Calculated properties

monoclinic KGaSe<sub>2</sub> (C2/c)
functional: r2SCAN+rVV10
E<sub>form</sub>: -1.1 eV/atom

rhombohedral La<sub>13</sub>Nd<sub>6</sub>O<sub>28</sub> (R-3m)
functional: r2SCAN
E<sub>form</sub>: -3.6 eV/atom

orthorhombic MgZn<sub>2</sub>Be<sub>3</sub>S<sub>6</sub> (Pna2<sub>1</sub>)
functional: r2SCAN
E<sub>form</sub>: -1.2 eV/atom

orthorhombic Sc<sub>2</sub>ZrCo<sub>3</sub>Si<sub>3</sub> (Pnma)
functional: r2SCAN
E<sub>form</sub>: -0.8 eV/atom